{"compound": "3C-SiC", "space_group": "F-43m", "system": "C on Si's site next to C on Si's site, in its lowest form at each charge", "method": "HSE", "remark": "a charge isn't stable at this strain; not checked against measurements", "ΔE_form at ε_vol = -1.5% (hydrostatic), q = +1, E_F at VBM [meV]": -351, "formation energy relative to the unstrained crystal at -2% biaxial strain in the (001) plane, most stable orientation, defect charge +1, Fermi energy at the valence band edge [meV]": -606}
{"compound": "wurtzite gallium(III) nitride", "space_group": "P6_3mc", "system": "Nb at the Ga position, lowest-energy structure taken separately for each charge", "method": "HSE", "remark": "not checked against measurements", "hydrostatic strain-induced shift in formation energy for charge state q = 0 at ΔV/V = -1.5% [meV]": 128, "hydrostatic strain-induced shift in formation energy for charge state q = 0 at ΔV/V = +1.5% [meV]": -124, "formation enthalpy change of the defect in charge state 0 with -2% equibiaxial strain in the (001) plane [meV]": 362, "formation enthalpy change of the defect in charge state 0 with +2% equibiaxial strain in the (001) plane [meV]": -362, "ΔE_form (-1% strain, uniaxial stress ∥ [100], q = 0, most stable orientation) [meV]": 60, "ΔE_form (+1% strain, uniaxial stress ∥ [100], q = 0, most stable orientation) [meV]": -64}
{"compound": "bixbyite In2O3", "space_group": "Ia-3", "system": "Mo on In's site next to Zn on In's site, in its lowest form at each charge", "method": "HSE", "remark": "the supercell may bias an open shell's anisotropy; not checked against measurements", "ΔE_form at ε_vol = -1.5% (hydrostatic), q = +1, E_F at VBM [meV]": -100, "ΔE_form at ε_vol = +1.5% (hydrostatic), q = +1, E_F at VBM [meV]": 86, "formation energy relative to the unstrained crystal at -2% biaxial strain in the (001) plane, most stable orientation, defect charge +1, Fermi energy at the valence band edge [meV]": -147, "formation energy relative to the unstrained crystal at +2% biaxial strain in the (001) plane, most stable orientation, defect charge +1, Fermi energy at the valence band edge [meV]": 101, "E_form(ε = -1%) − E_form(ε = 0), uniaxial σ ∥ [110], q = +1, E_F = E_V, lowest-energy orientation [meV]": -35, "E_form(ε = +1%) − E_form(ε = 0), uniaxial σ ∥ [110], q = +1, E_F = E_V, lowest-energy orientation [meV]": 6}
{"compound": "monoclinic hafnia", "system": "pair made of N at the O position and Sr at the Hf position, lowest-energy structure taken separately for each charge", "method": "HSE", "remark": "the supercell may bias an open shell's anisotropy; not checked against measurements", "ΔE_form at ε_vol = -1.5% (hydrostatic), q = +2, E_F at VBM [meV]": 232, "ΔE_form at ε_vol = +1.5% (hydrostatic), q = +2, E_F at VBM [meV]": -260, "change in defect formation energy at -2% biaxial strain in the (001) plane for charge state +2, with the Fermi level at the VBM [meV]": 300, "change in defect formation energy at +2% biaxial strain in the (001) plane for charge state +2, with the Fermi level at the VBM [meV]": -469, "change in defect formation energy at -1% strain under uniaxial stress along [100], charge state +2, Fermi level at the VBM [meV]": 23, "change in defect formation energy at +1% strain under uniaxial stress along [100], charge state +2, Fermi level at the VBM [meV]": -37}
{"compound": "α-aluminum oxide", "system": "pair made of C at the O position and Ga at the Al position, lowest-energy structure taken separately for each charge", "method": "HSE", "remark": "the supercell may bias an open shell's anisotropy; not checked against measurements", "hydrostatic strain-induced shift in formation energy for charge state q = 0 at ΔV/V = -1.5% [meV]": 201, "hydrostatic strain-induced shift in formation energy for charge state q = 0 at ΔV/V = +1.5% [meV]": -197, "formation enthalpy change of the defect in charge state 0 with -2% equibiaxial strain in the (001) plane [meV]": 332, "formation enthalpy change of the defect in charge state 0 with +2% equibiaxial strain in the (001) plane [meV]": -361, "ΔE_form (-1% strain, uniaxial stress ∥ [100], q = 0, most stable orientation) [meV]": 40, "ΔE_form (+1% strain, uniaxial stress ∥ [100], q = 0, most stable orientation) [meV]": -80}
{"compound": "C", "space_group": "Fd-3m", "system": "As on C's site next to interstitial C, in its lowest form at each charge", "method": "HSE", "remark": "the spin is unsure", "ΔE_form at ε_vol = -1.5% (hydrostatic), q = +1, E_F at VBM [meV]": 936, "ΔE_form at ε_vol = +1.5% (hydrostatic), q = +1, E_F at VBM [meV]": -911, "formation energy relative to the unstrained crystal at -2% biaxial strain in the (001) plane, most stable orientation, defect charge +1, Fermi energy at the valence band edge [meV]": 1589, "formation energy relative to the unstrained crystal at +2% biaxial strain in the (001) plane, most stable orientation, defect charge +1, Fermi energy at the valence band edge [meV]": -2299, "E_form(ε = -1%) − E_form(ε = 0), uniaxial σ ∥ [110], q = +1, E_F = E_V, lowest-energy orientation [meV]": 380, "E_form(ε = +1%) − E_form(ε = 0), uniaxial σ ∥ [110], q = +1, E_F = E_V, lowest-energy orientation [meV]": -612}